Calculated properties

With DFT-PBEsol, we obtain for cubic LaAlO3 (Pm-3m, cubic) a mean electron effective mass of 0.52 electron masses. With EAM (force field), we obtain for TiWAl6 (P4/mmm, tetragonal) ((001) plane strained biaxially by -1.6%) (remark: doubtful: it relaxed to a cell whose proportions differ from the given one's by over 8%) a lowest optical phonon at the zone centre (negative if imaginary) of 87.77 cm⁻¹. Calculations on TiCrN2 (P3m1, trigonal) (-0.75% uniaxial deformation along [0001]) with vdW-DF-cx yield a net magnetic moment of 0.5 μB per atom. With PBE+D4, we obtain for CuSbCl2I2 (P3m1, trigonal) (under an applied pressure of 3 GPa) a calculated band gap of 0.0 eV. With WC, we obtain for HfSi2O6 (C222, orthorhombic) ((100) plane strained biaxially by -1.6%) an energy relative to the unstrained cell of 3.702 meV/atom and a mean in-plane stress, positive in tension of -2.160 GPa. Calculations on TiTaRuCu (F-43m, cubic) (under an applied pressure of 4 GPa) with DFT-PBE yield a calculated band gap of 0.0 eV. Calculations on Ti5Mo2C3N4 (Imm2, orthorhombic) ((100) plane strained biaxially by +3%) with PET-OMAD-S (machine-learned potential) yield an energy relative to the unstrained cell of 27.84 meV/atom and a mean in-plane stress, positive in tension of 14.77 GPa. Calculations on GeSi9 (R3m, rhombohedral) with DFT-PBE yield a formation energy of 0.0 eV per atom. With DFT (r2SCAN), we obtain for In2PAs (P-4m2, tetragonal) a density of 5.144 g/cm³ and a mean distance to the nearest neighbour of 2.587 Å. With MACE-MPA-0 (machine-learned potential), we obtain for Mn3PtNi8 (C2/m, monoclinic) a shear modulus (Hill average) of 102.1 GPa and a Young's modulus (Hill average) of 260.0 GPa. With WC, we obtain for CdSiO3 (R32) a mean electron effective mass of 0.25 electron masses. Calculations on SiGe5N8 (I-4, tetragonal) with DFT-PBEsol yield a volume of 11 Å³ per atom. With PET-OMAD-S (machine-learned potential), we obtain for KAg2PS4 (I-42m, tetragonal) a formation energy of -0.5 eV per atom. Calculations on SnGeSi2O8 (Imm2) (+0.5% uniaxial strain along [010]) with rSCAN yield a hole mass (harmonic mean over directions) of 1.386 m_e. With GFN1-xTB (tight binding), we obtain for PbGeSi14 (P-42m, tetragonal) an elastic constant C44 of 48.05 GPa, a Poisson's ratio (Hill average) of 0.284, a longitudinal speed of sound in a polycrystal of 6.519 km/s, a transverse speed of sound in a polycrystal of 3.581 km/s and an elastic Debye temperature of 417.1 K. With DFT-PBE, we obtain for Ge2SiN4 (P21/m, monoclinic) ((001) plane strained biaxially by -3%) a mean in-plane stress, positive in tension of -12.15 GPa. With DFT-PBE, we obtain for HgZnTe2 (P-4m2) (+3% biaxial strain in the (110) plane, other dimensions held) a calculated band gap of 0.0 eV. Calculations on Cr2O3S3 (Cmmm) with DFT-PBEsol yield a volume of 16 Å³ per atom. Calculations on Zr3CrN4 (Pm-3m, cubic) (fixed HfZr3N4 cell) with DFT-PBEsol yield a net magnetic moment of 0.4 μB per atom. With HSEsol, we obtain for CdHgS2 (P-4m2) a calculated smallest direct gap of 1.149 eV. With DFT (r2SCAN), we obtain for Cs2ClBr (Fm-3m) a shear modulus (Hill average) of 9.30 GPa, a Young's modulus (Hill average) of 23.56 GPa, an elastic constant C11 of 33.33 GPa, an elastic constant C12 of 8.60 GPa and an elastic constant C44 of 7.67 GPa. With DFT-PBEsol, we obtain for Rb2O6IBr (Cm, monoclinic) a volume of 18 Å³ per atom. Calculations on a sheet of GaHO2 with PW91 yield an electron affinity of 3.0 eV. With rigid-ion Morse (force field), we obtain for Sr2CaO3 (P-3m1) a volume of 16 Å³ per atom.